ZrTiGe (space group P-62m)
functional: MACE-MPA-0 (machine-learned potential)
E_form: -0.8 eV per atom

In2Al3AsBi4 (space group R3m)
functional: vdW-DF-cx
remark: doubtful: it includes the strain energy of another functional's geometry
E_form: 0.1 eV per atom

Al3Ga2N4As (space group R3m)
functional: PBEsol
E_form: -0.8 eV per atom

AgAlSe2 (silver aluminum diselenide) (space group P-4m2)
functional: HSE06
E_form: -0.7 eV per atom

GaHBr (space group Immm)
functional: PBEsol
E_form: -0.4 eV per atom

EuZnSi (space group P63/mmc)
functional: r2SCAN
E_form: -0.6 eV per atom

RbLiHfF6 (space group P312)
functional: PET-MAD-S 1.6 (machine-learned potential)
E_form: -3.7 eV per atom

LuGaSe2 (space group R-3m)
functional: PET-OMat-S (machine-learned potential)
E_form: -1.2 eV per atom

Ca2Zn4B4ON (space group Cmmm)
functional: PBEsol
E_form: -0.5 eV per atom

V2Co3 (space group I4/mmm)
functional: MACE-MPA-0 (machine-learned potential)
E_form: -0.1 eV per atom

PNSe (space group I212121)
functional: LDA
E_form: -0.1 eV per atom

MnCr2S4 (manganese thiochromite) (space group P-1)
functional: AM05
remark: doubtful: it includes the strain energy of another functional's geometry
E_form: -0.6 eV per atom

ordered BaAu2Al0.5Ga0.5Ge (space group C222)
functional: PET-OMat-S (machine-learned potential)
E_form: -0.5 eV per atom

ordered W0.75Mo0.25 (space group Pm-3n)
functional: r2SCAN
E_form: 0.1 eV per atom

As2SSe2 (space group R-3m)
functional: LDA
E_form: -0.2 eV per atom

La2SbTe (space group R3m)
functional: PBEsol
E_form: -1.4 eV per atom

LaYCu2O2Te2 (space group P4mm)
functional: r2SCAN
E_form: -2.0 eV per atom

NbTa2Mo3 (space group Cmm2)
functional: r2SCAN
E_form: 0.0 eV per atom

ordered KTa0.75Nb0.25O3 (space group Im-3m)
functional: LDA
E_form: -3.0 eV per atom

ordered MoSi0.5Ge1.5 (space group Amm2)
functional: WC
E_form: -0.3 eV per atom

CoCu2Al3 (space group C2/m)
functional: LDA
remark: doubtful: it includes the strain energy of another functional's geometry
E_form: -0.4 eV per atom

Sr2Cu2Zn (space group Immm)
functional: r2SCAN
E_form: -0.1 eV per atom

Ba2AlNbO6 (barium aluminum niobate) (space group Fm-3m)
functional: OFR2
E_form: -3.1 eV per atom

TaNb5AsSb5 (space group Imm2)
functional: MACE-MPA-0 (machine-learned potential)
E_form: -0.2 eV per atom